Calculated properties

thermal decomposition of gaseous MoI4 to solid molybdenum and 2 I2(g); optB88-vdW//rev-vdW-DF2 (remark: this method missed its lab check, putting depositions too far uphill); reaction energy from total electronic energies 1.18 eV; ΔrG at 200 °C, pi = 1 bar for every gas 0.69 eV; ΔrG at 300 °C, pi = 1 bar for every gas 0.59 eV; ΔrG at 400 °C, pi = 1 bar for every gas 0.50 eV
the reaction Ru(C6H6)(chd)(g) + 1/3 O3(g) → Ru(s) + 2 C6H6(g) + H2O(g), chd: 1,3-cyclohexadiene; optB88-vdW//rev-vdW-DF2 (remark: this method missed its lab check, putting depositions too far uphill); reaction energy from total electronic energies -4.01 eV; ΔrG at 200 °C, pi = 1 bar for every gas -5.23 eV; ΔrG at 300 °C, pi = 1 bar for every gas -5.47 eV; ΔrG at 400 °C, pi = 1 bar for every gas -5.71 eV